Simulation summary

Formula; Symmetry; Theory; Wannier-Mott exciton binding energy [eV]; Exciton Bohr radius (Wannier-Mott model) [Å]
GaSBr; P3m1; the Wannier-Mott model (on r2SCAN's masses and permittivity); 0.131; 12.3
GaSeCl; P-3m1; the Wannier-Mott model (on r2SCAN's masses and permittivity); 0.099; 15.8
AlSeBr; P63mc; the Wannier-Mott model (on r2SCAN's masses and permittivity); 0.159; 10.9
Y3Mg3N5; P63/mmc; the Wannier-Mott model (on r2SCAN's masses and permittivity); 0.091; 11.6
Ba3Ga3N5; P-1; the Wannier-Mott model (on r2SCAN's masses and permittivity); 0.071; 16.0
Zn3Ga3N5; P2/m; the Wannier-Mott model (on r2SCAN's masses and permittivity); 0.019; 54.2
LiInS2; R-3m; the Wannier-Mott model (on r2SCAN's masses and permittivity); 0.102; 11.9